Computed values

CuAu-ordered copper indium diselenide / PBEsol / energy of formation -0.40 eV per atom [lab value: CuInSe2 (I-42d): formation enthalpy = -200 kJ/mol, or -0.52 eV/atom]
BaLaNaS$_3$ (No. 63) / PET-OMat-S (machine-learned potential) / energy of formation -1.82 eV per atom
ZnAl$_2$SiN$_4$ (No. 121) / r²SCAN+SOC / energy of formation -1.29 eV per atom
ordered Ga$_{0.8}$Al$_{0.2}$N (No. 160) / r2SCAN / energy of formation -0.84 eV per atom
KGaSi (P63/mmc) / PBEsol / energy of formation -0.12 eV per atom
Hg2CdZnO4 (I-42m) / PBEsol / energy of formation -0.72 eV per atom
ordered Zr$_{0.5}$Ti$_{0.5}$GeSi (No. 12) / AM05 (remark: doubtful: it includes the strain energy of another functional's geometry) / energy of formation -0.42 eV per atom
Ag$_2$ZnGeSe$_2$Te$_2$ (No. 5) / r2SCAN / energy of formation -0.27 eV per atom
Rb$_2$HgSe$_2$ (No. 139) / PBEsol / energy of formation -0.82 eV per atom
Ru4Zn2SnGe (P4/mmm) / optB88-vdW / energy of formation -0.03 eV per atom
YVN$_2$ (No. 166) / PBEsol / energy of formation -1.38 eV per atom
SbGa$_3$N$_2$As$_2$ (No. 156) / r2SCAN / energy of formation -0.06 eV per atom
Al$_7$N$_2$P$_4$As (No. 160) / HSE06 / energy of formation -0.62 eV per atom
MgCd$_2$O$_3$ (No. 71) / MACE-MPA-0 (machine-learned potential) / energy of formation -1.65 eV per atom
Ga$_2$Al$_3$N$_3$As$_2$ (No. 44) / HSE06 (remark: doubtful: it includes the strain energy of another functional's geometry) / energy of formation -0.54 eV per atom
Mn5Os (Cmmm) / LDA (remark: doubtful: it includes the strain energy of another functional's geometry) / energy of formation 0.05 eV per atom
Hf$_2$CdN (No. 63) / PBEsol / energy of formation -1.02 eV per atom
SnReS$_2$Se$_2$ (No. 187) / rVV10 / energy of formation -0.13 eV per atom
CdZn3W4O16 (P2) / r²SCAN+D3(BJ)-ATM (remark: doubtful: it includes the strain energy of another functional's geometry) / energy of formation -2.13 eV per atom
YLaPdCu (No. 216) / r2SCAN / energy of formation -0.48 eV per atom
Cu$_2$Ir (No. 63) / HSE06 (remark: doubtful: it includes the strain energy of another functional's geometry) / energy of formation 0.18 eV per atom
Cd$_5$ZnTeS$_3$Se$_2$ (No. 8) / r2SCAN / energy of formation -0.74 eV per atom
ordered BeSe$_{0.4}$Te$_{0.6}$ (No. 119) / r2SCAN / energy of formation -0.62 eV per atom
ordered In$_{0.8}$Ga$_{0.2}$Sb (No. 82) / PBEsol / energy of formation -0.08 eV per atom
Zr$_4$CuAg (No. 123) / MACE-MPA-0 (machine-learned potential) / energy of formation -0.13 eV per atom
MgGa2GeN4 (I-4) / PET-MAD-S 1.6 (machine-learned potential) / energy of formation -0.68 eV per atom
ScNb$_2$B$_6$ (No. 191) / r²SCAN+rVV10 / energy of formation -0.89 eV per atom
AgHg$_2$BSe$_2$S$_2$ (No. 31) / r2SCAN / energy of formation -0.25 eV per atom
CdSn$_4$S$_5$ (No. 166) / LDA (remark: doubtful: it includes the strain energy of another functional's geometry) / energy of formation -0.53 eV per atom
sodium gallium hydride (NaGaH$_4$) (No. 63) / PET-MAD-S 1.6+D3(BJ) (machine-learned potential) / energy of formation -0.14 eV per atom
RhPtCu$_2$Te$_8$ (No. 12) / r²SCAN+D3(BJ)-ATM / energy of formation -0.24 eV per atom
SrLu$_2$Se$_4$ (No. 227) / SOGGA / energy of formation -1.73 eV per atom